Simulation summary

r²SCAN run on tetragonal intermetallic MgAg2Al in P4/mmm finished: reflectance at 450 nm = 71 %, reflectance at 550 nm = 69 %, reflectance at 633 nm = 69 %, reflectance at 650 nm = 68 %
r²SCAN run on tetragonal intermetallic AgIn5Ga4 in P4/mmm finished: reflectance at 450 nm = 90 %, reflectance at 550 nm = 90 %, reflectance at 633 nm = 90 %, reflectance at 650 nm = 89 %
r²SCAN run on orthorhombic B1 C2 Ta4 in Cmcm finished: reflectance at 450 nm = 48 %, reflectance at 550 nm = 55 %, reflectance at 633 nm = 59 %, reflectance at 650 nm = 59 %
r²SCAN run on orthorhombic Y4AgInO (yttrium silver indium oxide) in Cmcm finished: reflectance at 450 nm = 49 %, reflectance at 550 nm = 53 %, reflectance at 633 nm = 55 %, reflectance at 650 nm = 55 %
r²SCAN run on BaPd2In in R-3m finished: reflectance at 450 nm = 43 %, reflectance at 550 nm = 46 %, reflectance at 633 nm = 49 %, reflectance at 650 nm = 50 %
r²SCAN run on trigonal intermetallic Mg6Pt2Au in P-3m1 finished: reflectance at 450 nm = 64 %, reflectance at 550 nm = 70 %, reflectance at 633 nm = 75 %, reflectance at 650 nm = 75 %
r²SCAN run on orthorhombic intermetallic YSn2 in Cmmm finished: reflectance at 450 nm = 54 %, reflectance at 550 nm = 54 %, reflectance at 633 nm = 57 %, reflectance at 650 nm = 58 %
r²SCAN run on ThB4 in P4/mbm finished: reflectance at 450 nm = 36 %, reflectance at 550 nm = 44 %, reflectance at 633 nm = 50 %, reflectance at 650 nm = 50 %
r²SCAN run on cubic intermetallic TiW2Mn in F-43m finished: reflectance at 450 nm = 54 %, reflectance at 550 nm = 61 %, reflectance at 633 nm = 64 %, reflectance at 650 nm = 64 %
r²SCAN run on Ca2MgGa4Al3 in P-4m2 finished: reflectance at 450 nm = 60 %, reflectance at 550 nm = 63 %, reflectance at 633 nm = 55 %, reflectance at 650 nm = 53 %
r²SCAN run on tetragonal intermetallic TiTaNiAu in P4mm finished: reflectance at 450 nm = 58 %, reflectance at 550 nm = 59 %, reflectance at 633 nm = 57 %, reflectance at 650 nm = 58 %
r²SCAN run on hexagonal YMnGe3 (yttrium manganese germanide) in P6_3/mmc finished: reflectance at 450 nm = 54 %, reflectance at 550 nm = 54 %, reflectance at 633 nm = 55 %, reflectance at 650 nm = 54 %
r²SCAN run on Sr3Ag4Si2 in C2/m finished: reflectance at 450 nm = 53 %, reflectance at 550 nm = 63 %, reflectance at 633 nm = 63 %, reflectance at 650 nm = 63 %
r²SCAN run on tetragonal intermetallic Sc2Au2Sn in P4/mbm finished: reflectance at 450 nm = 56 %, reflectance at 550 nm = 57 %, reflectance at 633 nm = 60 %, reflectance at 650 nm = 61 %
r²SCAN run on hexagonal intermetallic CuZn3 in P6_3/mmc finished: reflectance at 450 nm = 67 %, reflectance at 550 nm = 59 %, reflectance at 633 nm = 39 %, reflectance at 650 nm = 33 %
r²SCAN run on orthorhombic La2RhPtGe4 (lanthanum rhodium platinum germanide) in Amm2 finished: reflectance at 450 nm = 42 %, reflectance at 550 nm = 46 %, reflectance at 633 nm = 47 %, reflectance at 650 nm = 49 %
r²SCAN run on monoclinic Ga1 Sc4 Se2 Te1 in P2/m finished: reflectance at 450 nm = 33 %, reflectance at 550 nm = 36 %, reflectance at 633 nm = 42 %, reflectance at 650 nm = 42 %
r²SCAN run on Y2RuGa8 in P4/mmm finished: reflectance at 450 nm = 60 %, reflectance at 550 nm = 64 %, reflectance at 633 nm = 63 %, reflectance at 650 nm = 63 %
r²SCAN run on tetragonal intermetallic Hf4MoPd3 in P4/mmm finished: reflectance at 450 nm = 36 %, reflectance at 550 nm = 53 %, reflectance at 633 nm = 58 %, reflectance at 650 nm = 58 %
r²SCAN run on Co2CrGa Heusler alloy finished: reflectance at 450 nm = 62 %, reflectance at 550 nm = 57 %, reflectance at 633 nm = 53 %, reflectance at 650 nm = 52 %
r²SCAN run on Sc3Cu2Ga4 in C2/m finished: reflectance at 450 nm = 43 %, reflectance at 550 nm = 46 %, reflectance at 633 nm = 54 %, reflectance at 650 nm = 55 %
r²SCAN run on tetragonal BaZn2Ge2 (barium zinc germanide) in P4/nmm finished: reflectance at 450 nm = 55 %, reflectance at 550 nm = 51 %, reflectance at 633 nm = 46 %, reflectance at 650 nm = 45 %
r²SCAN run on tetragonal intermetallic Ag2AuBi in P4/mmm finished: reflectance at 450 nm = 60 %, reflectance at 550 nm = 66 %, reflectance at 633 nm = 70 %, reflectance at 650 nm = 71 %
r²SCAN run on TaW2Mo in Pmmm finished: reflectance at 450 nm = 53 %, reflectance at 550 nm = 53 %, reflectance at 633 nm = 58 %, reflectance at 650 nm = 59 %